DFT results

Within HISS + transition-state theory with r2SCAN prefactors, interstitial hydrogen in amorphous indium gallium oxide (In:Ga = 1:5) (remark: a learned potential made the glass; the activation energy is too high, to judge by measurements) is found to have a σ_Ea of the defect diffusion coefficient over samples, charge +1, 100 to 400 °C of 0.14 eV.